| crystal | space group | system | theory | remark | emission linewidth at 300 K for electron capture by the -1 charge state [eV] |
|---|---|---|---|---|---|
| ordered Hf<sub>0.5</sub>Zr<sub>0.5</sub>O<sub>2</sub> | Cmmm | Co<sub>Hf</sub> defect | DD-RSH-CAM | this method missed its lab check on levels | 0.76 |